Calculated properties

1. m-HfO₂, aluminum on the hafnium site next to an oxygen vacancy defect, 3-fold Hf-coordinated O site, mean distance 2.08 Å, total magnetic moment 1 μB for q = 0 and 0 μB for q = -1, metastable configuration for q = -1: HSE06 (remark: the host also self-traps holes; such values missed their lab check) spectral width of the emission at T = 0 K (h⁺ capture, initial q = -1) 0.51 eV
2. sapphire (Al₂O₃), lanthanum on the aluminum site next to an oxygen vacancy defect, μ_tot(q = +1) = 1 μB, μ_tot(q = 0) = 0 μB: DD-r²SCAN (remark: such values missed their lab check) full width at half maximum of the emission band at 0 K for electron capture at charge +1 0.71 eV, spectral width of the emission at T = 0 K (h⁺ capture, initial q = 0) 0.73 eV
3. wurtzite AlN (space group No. 186), platinum on the aluminum site, μ_tot(q = 0) = 3 μB, μ_tot(q = -1) = 2 μB: HISS (remark: such values missed their lab check) full width at half maximum of the emission band at 0 K for electron capture at charge 0 0.48 eV, spectral width of the emission at T = 0 K (h⁺ capture, initial q = -1) 0.47 eV
4. 4H-SiC (space group P63mc), vanadium (V, which isn't a vacancy) on Si's site next to a vacancy of Si, on the hexagonal site of Si and the quasi-cubic site of Si, net spin 1 μB at charge -2 and 0 μB at charge -3: HISS (remark: the spin is unsure; a lower electronic state was found; may be a broken-symmetry spin state; such values missed their lab check) full width at half maximum of the emission band at 0 K for electron capture at charge -2 0.39 eV, spectral width of the emission at T = 0 K (h⁺ capture, initial q = -3) 0.38 eV
5. diamond cubic Si, substitutional bismuth next to the chlorine interstitial, μ_tot(q = +1) = 1 μB, μ_tot(q = 0) = 0 μB: DD-r²SCAN (remark: it has rearranged away from the named sites; one charge is never the lowest (negative U); the pair isn't bound at some charges; such values missed their lab check) full width at half maximum of the emission band at 0 K for electron capture at charge +1 0.07 eV, spectral width of the emission at T = 0 K (h⁺ capture, initial q = 0) 0.07 eV